Q: What does r2SCAN meta-GGA give for Ca$_5$IrAu$_2$ (Pbam, #55)?
A: The ε$_2$^inter(0.5 eV) is 62, the ε$_2$^inter(0.75 eV) is 46, the ε$_2$^inter(1 eV) is 34, the ε$_2$^inter(1.25 eV) is 25, the ε$_2$^inter(1.5 eV) is 17 and the ε$_2$^inter(2 eV) is 12.

Q: What does r2SCAN+U give for Fr$_2$TiF$_6$ (P$\bar{3}$m1, #164)?
A: The V$_{zz}$(Fr) is 5.40 ×10²¹ V/m², the Fr quadrupolar asymmetry parameter η$_Q$ is 0.00, the V$_{zz}$(Ti) is 1.17 ×10²¹ V/m², the Ti quadrupolar asymmetry parameter η$_Q$ is 0.00, the absolute value of eQV_zz/h at the titanium nucleus is 6.98 MHz and the highest Ti NQR frequency is 1.50 MHz.

Task: estimate the r2SCAN+rVV10 result for FeMoTe$_2$ (P3m1, #156).
Answer: compression modulus 43 GPa

Task: estimate the r2SCAN meta-GGA result for K$_2$FePu$_3$O$_{12}$ (C2/m, #12).
Answer: hole mass 15° off [101] 3.0 m₀, b-axis hole effective mass 6.7 m₀ and hole mass 17° off [10$\bar{1}$] 8.4 m₀

Q: What does r2SCAN+U give for KCoCrF$_6$ (P$\bar{1}$, #2)?
A: The F 2p orbital occupancy per atom is 5.7 and the band center ε_2p − E$_{VBM}$ of occupied F states is -4.31 eV.

Task: estimate the r2SCAN meta-GGA result for KAsTeO$_6$ (P312, #149).
Answer: K 3p orbital occupancy per atom 6.0, band center ε_3p − E$_{VBM}$ of occupied K states -9.91 eV, As 4s orbital occupancy per atom 0.7, band center ε_4s − E$_{VBM}$ of occupied As states -8.98 eV, As 4p orbital occupancy per atom 1.2 and band center ε_4p − E$_{VBM}$ of occupied As states -4.73 eV

Q: What does r2SCAN meta-GGA give for Ta$_2$WFe (P4/mmm, #123)?
A: The 5d-projected local density of states at the Fermi level per eV per tantalum atom is 0.48, the 5d-projected local density of states at the Fermi level per eV per tungsten atom is 0.55 and the 3d-projected local density of states at the Fermi level per eV per iron atom is 0.56.

Q: What does HSE06 hybrid DFT give for NaTlCl$_4$ (I4$_1$/a, #88)?
A: The calculated E$_g$ (direct) is 3.34 eV, the calculated band-gap energy (incl. SOC) is 3.33 eV and the calculated lowest direct bandgap including spin-orbit interaction is 3.33 eV.

Q: What does r2SCAN meta-GGA give for HfPd$_2$Zn$_2$ (C2/c, #15)?
A: The plasma energy is 3.15 eV, the √⟨v_F²⟩ is 4.11 ×10⁵ m/s, the ρ$_{0λ}$ product is 22.0 ×10⁻¹⁶ Ω m², the lowest free-carrier plasma energy is 2.81 eV, the largest principal value of ω$_p$ is 3.36 eV and the best-axis ρλ is 19.6 ×10⁻¹⁶ Ω m².

Q: What does r2SCAN+U give for Rb$_2$YPuO$_6$ (Fm$\bar{3}$m, #225)?
A: The Pu–O nearest-neighbor distance is 2.01 Å, the Y–O nearest-neighbor distance is 2.27 Å and the Rb–O nearest-neighbor distance is 3.03 Å.

Task: estimate the r2SCAN+rVV10 result for C$_6$H$_8$GdNO$_9$S (P$\bar{1}$, #2).
Answer: second-order elastic constant C$_{44}$ 2.9 GPa, second-order elastic constant C$_{55}$ 27.3 GPa, second-order elastic constant C$_{66}$ 10.8 GPa, second-order elastic constant C$_{14}$ 3.7 GPa, second-order elastic constant C$_{15}$ 1.7 GPa and second-order elastic constant C$_{16}$ -0.5 GPa

Task: estimate the r2SCAN + spin-orbit coupling result for ZnInGaTe4 (I-4).
Answer: r²SCAN energy gap with spin-orbit interaction 1.23 eV

Q: What does r2SCAN meta-GGA give for Zr4InSnN2 (P-6m2)?
A: The V$_{zz}$(N) is -0.07 ×10²¹ V/m², the N quadrupolar asymmetry parameter η$_Q$ is 0.00, the absolute value of eQV_zz/h at the nitrogen nucleus is 0.033 MHz and the highest N NQR frequency is 0.024 MHz.

Task: estimate the r2SCAN meta-GGA result for YbP5 (P21/m).
Answer: compression modulus 52 GPa

Task: estimate the r2SCAN meta-GGA result for SrMgIn$_6$ (P4/mmm, #123).
Answer: unscreened Drude plasma frequency ħω_p 5.24 eV, lowest principal unscreened plasma frequency 4.80 eV, first (lowest) plasmon energy 10.98 eV, LSPR quality factor −ε′/ε″ (λ = 633 nm) 0.62, total solar absorptance of an opaque surface 29 % and fraction of daylight transmitted by a 10-nm-thick film 19 %

Q: What does r2SCAN meta-GGA give for Pd$_5$AgAl$_6$ (P2/m, #10)?
A: The average QTAIM atomic volume of Pd is 22.1 Å^3, the average QTAIM atomic volume of Ag is 20.3 Å^3 and the average QTAIM atomic volume of Al is 7.1 Å^3.

Task: estimate the r2SCAN meta-GGA result for AuTaS$_2$ (P6$_3$/mmc, #194).
Answer: interband absorption onset energy 0.73 eV, total solar absorptance of an opaque surface 60 %, fraction of daylight transmitted by a 10-nm-thick film 31 %, hyperbolic bandwidth 0.00 eV and mean ε2 over 800–2500 nm (interband only, no Drude term) 6.0

Task: estimate the r2SCAN shifted to the HSE06 gap + spin-orbit coupling result for Cs2Pb(SeO3)2 (R-3m).
Answer: long-wavelength limit of the optical refractive index n$_∞$ 1.86, high-frequency relative permittivity 3.46, index of refraction at 589 nm 1.91, static electronic birefringence 0.116, birefringence value (Δn) at λ = 589 nm 0.127 and Abbe number 27

Q: What does r2SCAN meta-GGA give for Rb4LiF6 (Cc)?
A: The ΔE$_{hull}$ is 81 meV atom⁻¹, the E$_{coh}$ is 3.51 eV atom⁻¹ and the calculated density is 3.25 g/cm3.

Q: What does r2SCAN shifted to the HSE06 gap give for MgV$_3$O$_9$ (C2/c, #15)?
A: The calculated E$_{onset}$ − E$_g$ is 0.05 eV, the direct-transition absorption onset at α = 10 × 10⁴ cm⁻¹ is 1.17 eV and the maximum theoretical PV efficiency for a 0.5-micrometer-thick absorber (direct absorption only) is 31.3 %.

Q: What does r2SCAN+rVV10 give for InGaAsP (R3m)?
A: The avg. Bader charge (In) is 0.85 e, the avg. Bader charge (Ga) is 0.88 e, the avg. Bader charge (As) is -0.84 e and the avg. Bader charge (P) is -0.89 e.

Q: What does r2SCAN meta-GGA give for Ga$_6$Al (P4/nbm, #125)?
A: The V$_{zz}$(Al) is -2.72 ×10²¹ V/m², the Al quadrupolar asymmetry parameter η$_Q$ is 0.00, the absolute value of eQV_zz/h at the aluminum nucleus is 9.64 MHz and the highest Al NQR frequency is 2.89 MHz.

Q: What does r2SCAN meta-GGA give for La$_2$YAl (P4mm, #99)?
A: The Y–Al nearest-neighbor distance is 3.14 Å, the La–Al nearest-neighbor distance is 3.32 Å and the La–Y nearest-neighbor distance is 3.67 Å.

Task: estimate the r2SCAN meta-GGA result for Y2RhSn4 (Amm2).
Answer: ε$_2$^inter(0.5 eV) 39, ε$_2$^inter(0.75 eV) 39, ε$_2$^inter(1 eV) 32, ε$_2$^inter(1.25 eV) 20, ε$_2$^inter(1.5 eV) 16 and ε$_2$^inter(2 eV) 21